Within HSE06, Ta2Ti3WMo10 (space group Pmmm) is found to have a mean density of states in a window of roughly ±0.4 eV centred on E_F of 0.714 states/eV per atom.

Sb substituting for Bi (Sb(Bi)) (site 1 of 2) in La8SnBi4Te3 (space group R-3m) (on 1 of 8 sublattice sites) was studied in vdW-DF3-opt1, where its mean density of states in a window of roughly ±0.4 eV centred on E_F equals 0.396 states/eV per atom.

Within GAM, Pt substituting for Fe (Pt(Fe)) (site 1 of 4) in Fe13Ge3 (space group Pm-3m) (on 1 of 26 sublattice sites) is found to have a mean density of states in a window of roughly ±0.4 eV centred on E_F of 0.776 states/eV per atom, a spin polarization P close to the Fermi level of -51.05 %, a total magnetization of the cell of 61.69 Bohr magnetons and a maximum local spin moment of 2.707 Bohr magnetons.

Within r²SCAN, Ni substituting for Au (Ni(Au)) (8-fold site) in CaAu5 (space group P6/mmm) (on 1 of 30 sublattice sites) is found to have a mean density of states in a window of roughly ±0.4 eV centred on E_F of 0.334 states/eV per atom.